{"compound": "monoclinic hafnium oxide", "system": "oxygen-site phosphorus, at the O site with 3 Hf neighbors (average distance 2.08 Å), spin moment 0 μB in the +7 charge state and 1 μB in the +6 charge state", "method": "DD-r²SCAN", "remark": "it has rearranged away from the named sites; one charge is never the lowest (negative U); an unsure charge correction", "transition level above valence band (+7/+6) [eV]": 3.30, "transition level below conduction band (+7/+6) [eV]": 3.28}
{"compound": "molybdenite (molybdenum disulfide)", "space_group": "P63/mmc", "system": "molybdenum-site scandium", "method": "r²SCAN+rVV10 with HSE06 band edges", "remark": "less sure for a partly filled d or f shell; a charge may not be stable; an unsure finite-size correction; this method missed its lab check", "transition level above valence band (-2/-3) [eV]": 1.45, "transition level below conduction band (-2/-3) [eV]": 0.03}
{"compound": "4H-silicon carbide", "system": "cobalt interstitial, net magnetization 2 μB (q = +1), 1 μB (q = 0), metastable geometry for q = +1", "method": "HSE06", "remark": "one charge is never the lowest (negative U)", "transition level above valence band (+1/0) [eV]": 1.54, "transition level below conduction band (+1/0) [eV]": 1.61}
{"compound": "ZnInGaO4", "space_group": "R3m", "system": "Zr on Zn's site", "method": "HSE06 + a hydrogenic model with r²SCAN's band mass", "remark": "less sure for a partly filled d or f shell; the host's gap may be too narrow", "transition level above valence band (+2/+1) [eV]": 2.93, "transition level below conduction band (+2/+1) [eV]": 0.11, "transition level above valence band (+1/0) [eV]": 3.01, "transition level below conduction band (+1/0) [eV]": 0.03}
{"compound": "boron nitride", "space_group": "F-43m", "system": "nickel interstitial", "method": "G0W0@r²SCAN + r²SCAN relaxation energies", "remark": "a lower state may be missing; less sure for a partly filled d or f shell; the host's gap may be too narrow; not converged with the cell's size; not checked against measurements", "transition level above valence band (+1/0) [eV]": 2.33}
{"compound": "β-silicon nitride", "system": "nitrogen-site germanium, N sublattice position coordinated by 3 Si atoms, mean separation 1.74 Å, total spin magnetization 1 μB (charge state 0), 0 μB (charge state -1), metastable state of the 0 defect", "method": "r²SCAN", "remark": "one charge is never the lowest (negative U); it has rearranged away from the named sites; this method missed its lab check", "transition level above valence band (0/-1) [eV]": 1.81, "transition level below conduction band (0/-1) [eV]": 3.18}